First-principles data

Calculations on Y2CuAl3 (R-3m) with r2SCAN yield an incompressibility of 86 GPa.